DFT results

r2SCAN+rVV10 gives GaMe3 adsorbed on a free monolayer of MoS2, with one top S in 16 missing (coverage 0.72 per nm², intact) a shortest Ga(adsorbate)-S(surface) bond length of 2.85 Å and a maximum change in Ga–C bond length upon adsorption of 0.012 Å.